Simulation summary

compound; space group; case; lab value; theory; result
stannous telluride; #62; 2D slab, number of layers: 3; SnTe (cubic, Fm-3m): electron affinity 4.5 eV (298 K); rVV10; electron affinity 3.82 eV
Hf-Pd-Au compound HfPd2Au; #123; (110)-oriented surface, d_slab = 12.1 Å; -; r²SCAN+SOC; work function 4.63 eV
molybdenum vanadium oxide (Mo2VO6); #136; (001)-oriented surface, d_slab = 16.6 Å; -; PBEsol; surface energy 1.52 J/m2
BaMg2AgSi; I4mm; neutral Si-on-Mg antisite, 25-atom cell, from the pure elements; -; MACE-MPA-0 (machine-learned potential); formation energy 0.50 eV
Ni5Ga2Si; I4/mmm; (100) surface, 3.6 Å film; -; r2SCAN; surface energy 1.76 J/m2
niobium iron selenide (NbFeSe2); #14; -; -; r²SCAN+D3(BJ); "density of states within about 0.4 eV of the Fermi level 0.359 states/eV per atom; spin polarisation near the Fermi level -17.92 %; largest spin moment on one atom 2.569 μB"
Au-Ag-Sn compound Au2AgSn; #123; neutral Au vacancy, simulation box of 32 atoms; -; r2SCAN; "mean outward shift of the defect site's first shell of neighbours -0.056 Å; largest shift of a host atom 0.102 Å"
Hg3SSe2; #9; -; -; HISS; "theoretical widest gap near the Fermi level 0.352 eV; theoretical gap between filled and empty levels 0.352 eV"
Cd2Sn2P3As; C2; -; -; r2SCAN; mean distance from Sn to its 4 nearest neighbours 2.548 Å
Np2NSb; R-3m; (11-20) surface, 6.7 Å film; -; PBEsol; work function 3.25 eV
Co-Al compound Co5Al6; #12; Fe substituting for Co (14-fold site), 1 out of 15; -; r2SCAN; "lattice constant a 6.857 Å; lattice constant b 11.99 Å; lattice constant c 4.001 Å; mean distance from the doped site to its 14 nearest neighbours 2.606 Å; change in volume per atom 0.168 %"
Mg-Sc-Ru compound MgSc3Ru2; #123; (110)-oriented surface, d_slab = 4.5 Å; -; r²SCAN+D3(BJ)-ATM; surface energy 1.77 J/m2